RbKNaTaSe<sub>4</sub> (space group #82)
functional: DFT (r2SCAN)
remark: doubtful: the cell and its end members may not have kept one structure
ΔH<sub>mix</sub> relative to RbNa<sub>2</sub>TaSe<sub>4</sub> (I-42m) and RbK<sub>2</sub>TaSe<sub>4</sub> (I-42m): -4.087 meV/atom